Calculated properties

Formula & Method & Remark & Static relative permittivity \\
\hline
amorphous Zr55Al36Ti9 oxide & r²SCAN & a learned potential made the glass & 18.6 \\
glassy Si–Al–Ba–O–N (18.3 at.% Si, 15.4 at.% Al, 6.9 at.% Ba, 45.2 at.% O and 14.3 at.% N) & r²SCAN & a learned potential made the glass & 8.31 \\
amorphous Hf76Al24 oxynitride with 16% N & r²SCAN & a learned potential made the glass & 19.3 \\
amorphous 37PbO–63TeO₂ (mol%) & r²SCAN & a learned potential made the glass & 20.9 \\